First-principles data

Calculations on Ge-site Li (Li_Ge) in tantalum digermanide in P3₂12 (substituted fraction x = 1/18) with SevenNet-l3i5 (machine-learned potential) yield a substitution energy of 0.13 eV.
Calculations on Si-site Sn (Sn_Si) in distrontium silicate in Fddd (substituted fraction x = 1/6) with SevenNet-0 (machine-learned potential) yield a substitution energy of 4.90 eV.
With PET-OMat-S (machine-learned potential), we obtain for Ba-site Sr (Sr_Ba) (6-fold site) in Ba4 O6 Rh1 in I4/mmm (substituted fraction x = 1/12) a substitution energy of -0.22 eV.
With optPBE-vdW, we obtain for N substituting for C (site 1 of 2) in Nb2TiC3 in C2/m (1 in 18) (remark: doubtful: it includes the strain energy of another functional's geometry) a substitution energy of -1.38 eV.
Calculations on Fe substituting for Si in ZnIn2SiO6 in R-3 (1 in 4) with SCAN (remark: doubtful: it includes the strain energy of another functional's geometry) yield a substitution energy of 4.70 eV.
With vdW-DF-C09, we obtain for Zn-site Pt (Pt_Zn) in cubic zinc monosulfide (substituted fraction x = 1/16) (remark: doubtful: it includes the strain energy of another functional's geometry) a substitution energy of 3.30 eV.
Calculations on S-site Se (Se_S) (next to 1 Cd and 3 Hg) in Cd1 Hg3 Mg1 S5 in R3m (substituted fraction x = 1/20) with N12 (remark: doubtful: it includes the strain energy of another functional's geometry) yield a substitution energy of -0.04 eV.
Calculations on Sn-site Hf (Hf_Sn) in perovskite barium metastannate (substituted fraction x = 1/8) with r2SCAN (remark: doubtful) yield a substitution energy of -6.22 eV.
Calculations on Pt-site Ir (Ir_Pt) in B1 Pt2 Y1 in P3₂12 (substituted fraction x = 1/18) with PET-OMat-S (machine-learned potential) yield a substitution energy of 0.51 eV.
Calculations on Mg-site Zn (Zn_Mg) in Ga2 Mg1 in I4/mmm (substituted fraction x = 1/9) with HSE06 yield a substitution energy of 0.28 eV.
With r2SCAN, we obtain for Li substituting for Cu in NiCuAl2 in Fm-3m (1 in 8) a substitution energy of 0.10 eV.
With HSE06, we obtain for Hf-site Nb (Nb_Hf) (site 4 of 4) in C8 Hf7 Ti1 in C2/m (substituted fraction x = 1/14) a substitution energy of 0.33 eV.
With PBEsol, we obtain for Sb-site Pb (Pb_Sb) in Cu5 Sb1 in C2/m (substituted fraction x = 1/6) a substitution energy of 0.71 eV.
With PET-OMat-S (machine-learned potential), we obtain for Sn-site Cd (Cd_Sn) in Ca1 La1 Pt4 Sn2 in P6̄m2 (substituted fraction x = 1/8) a substitution energy of 0.65 eV.
With MACE-MPA-0 (machine-learned potential), we obtain for Au-site Cd (Cd_Au) in Au3 Co2 Ti3 in P6̄2m (substituted fraction x = 1/9) a substitution energy of 0.55 eV.
With PBEsol, we obtain for vanadium-site W (W_V) in Fe3 Ta2 V1 in R3̄m (substituted fraction x = 1/4) a substitution energy of 0.68 eV.
With r2SCAN+rVV10, we obtain for Al-site Zr (Zr_Al) in 3C-aluminium nitride (substituted fraction x = 1/27) a substitution energy of 2.55 eV.
Calculations on Zn substituting for Si in SiO2 in P6322 (1 in 12) with SevenNet-0 (machine-learned potential) yield a substitution energy of 8.74 eV.
Calculations on Pt substituting for Ag in AgCu6 in I4/mmm (1 in 5) with r2SCAN+SOC (remark: doubtful: it includes the strain energy of another functional's geometry) yield a substitution energy of -0.68 eV.
Calculations on S-site P (P_S) (6-fold site) in Nb3 S4 in P6₃/m (substituted fraction x = 1/16) with LDA (remark: doubtful: it includes the strain energy of another functional's geometry) yield a substitution energy of 0.77 eV.
With r2SCAN+D3(BJ), we obtain for P substituting for Se (site 3 of 3) in Sb4Se3 in C2/m (1 in 18) a substitution energy of 0.77 eV.
Calculations on Sb-site Bi (Bi_Sb) in K1 Na1 Rb1 Sb1 in F4̄3m (substituted fraction x = 1/8) with PBEsol yield a substitution energy of 0.12 eV.
Calculations on Si-site Ga (Ga_Si) (site 1 of 7) in Si13 Sn1 in Imm2 (substituted fraction x = 1/26) with r2SCAN yield a substitution energy of 0.59 eV.
Calculations on La-site Hf (Hf_La) in La1 Ni4 Si1 in Cmmm (substituted fraction x = 1/6) with r2SCAN yield a substitution energy of -0.09 eV.
Calculations on Ge-site Sb (Sb_Ge) in C1 Ge1 Si6 in Amm2 (substituted fraction x = 1/4) with HSE06 (remark: doubtful: it includes the strain energy of another functional's geometry) yield a substitution energy of 0.89 eV.
Calculations on As-site Sn (Sn_As) (site 3 of 5) in As5 Ga6 P1 in Pm (substituted fraction x = 1/10) with GAM (remark: doubtful: it includes the strain energy of another functional's geometry) yield a substitution energy of 1.68 eV.
Calculations on As substituting for Ge (site 2 of 2) in Y2Ge in P31m (1 in 9) with r2SCAN yield a substitution energy of -1.00 eV.
With PBEsol, we obtain for P-site Se (Se_P) in Hg1 Mg1 P4 Sn2 in I4̄ (substituted fraction x = 1/16) a substitution energy of -0.05 eV.
Calculations on O-site P (P_O) (site 3 of 4) in Cu2 O5 S1 in C2/m (substituted fraction x = 1/20) with r2SCAN+D3(BJ)-ATM (remark: doubtful: it includes the strain energy of another functional's geometry) yield a substitution energy of 3.20 eV.
Calculations on S-site Te (Te_S) (site 4 of 6) in S6 Se4 Sn4 Zr1 in P3m1 (substituted fraction x = 1/18) with HSE06+D3(BJ) yield a substitution energy of 0.90 eV.
With HSE06, we obtain for Cs-site Ba (Ba_Cs) (site 1 of 2) in Cs3 O4 Re1 in I4̄2m (substituted fraction x = 1/12) (remark: doubtful: it includes the strain energy of another functional's geometry) a substitution energy of 0.17 eV.
With OFR2, we obtain for Pb substituting for Sr (site 2 of 2) in Sr5Cu2O8 in I4/mmm (1 in 15) (remark: doubtful: it includes the strain energy of another functional's geometry) a substitution energy of 3.84 eV.